formula & method & remark & result \\
\hline
Sn_Si defect in a free-standing MoSi$_2$N$_4$ monolayer & r2SCAN+rVV10 & such values missed their lab check & (0/−) defect level above the top of the valence band 0.72 eV; (0/−) defect level below the bottom of the conduction band 1.18 eV; ε(0/-1) − E$_{vac}$ -4.75 eV \\
cleavage of hydrogen from surface-bound CH$_3$CCH, with CH$_2$CCH and H both staying adsorbed, on RuAl(100) terminated by aluminum & r2SCAN+rVV10//rev-vdW-DF2 & the same calculation in rev-vdW-DF2 missed its lab check; the program warned about an electronic state & reaction barrier measured from the adsorbed reactant 1.52 eV \\